crystal; space group; case; theory; result
Sr3Al2O6; I4/mmm; -; GGA-PBEsol; Debye temperature from elastic constants 550.2 K
ScS3; P21/m; -; r2SCAN+D3(BJ); "lattice constant a 3.510 Å; lattice parameter b 3.525 Å; lattice parameter c 11.35 Å; theoretical density 3.379 g/cm3; ⟨d_NN⟩ 2.548 Å; mean S–neighbor distance (5 nearest neighbors) 2.578 Å"
YRhPdIn; F-43m; neutral Pd vacancy (V(Pd)), 32-atom cell, from the pure elements; r²SCAN; energy of formation 0.9 eV
GeO; Imm2; -; DFT-LDA; conduction-band effective mass 0.82 m0
TiCu2; P6/mmm; -; EAM (force field); lowest zone-centre optic mode frequency (negative when imaginary) -53.70 cm^-1
Cu4Zn2SiGeSe8; Amm2; -; GGA-PBEsol; "optical reflectance for 589 nm light 29.28 %; real refractive index (589 nm) 3.154; k (589 nm) 0.765; real refractive index (193 nm) 2.073; k (193 nm) 2.249"
(100) Mg4LaIr2 surface; P42/mnm; 4.2 Å film; PET-MAD-S 1.6 (machine-learned potential); surface energy σ 1.3 J/m²
RuAl8; I4/mmm; -; r²SCAN; electronic DOS in a window of about ±0.2 eV centered on the Fermi energy 0.405 states/eV per atom
(001) PdNi2P surface; Cmcm; 6.5 Å film; PBEsol+DMFT; "maximum long-time d-shell magnetic moment in the paramagnetic phase 0.099 μ_B; largest instantaneous d-shell magnetic moment 0.998 μ_B; quasiparticle mass enhancement 1.405"
(100) Fr4OCl2 surface; I4/mmm; 5.8 Å film; N12; ionization energy 2.0 eV
Sc2HfIr2; P-3m1; neutral B at an interstitial site (B(i)), 45-atom cell; GGA-PBEsol; electronic DOS in a window of about ±0.4 eV centered on the Fermi energy 0.586 states/eV per atom
TiVNi2Si3Ge; C2/m; -; DFT-LDA; calculated E_gap 0.0 eV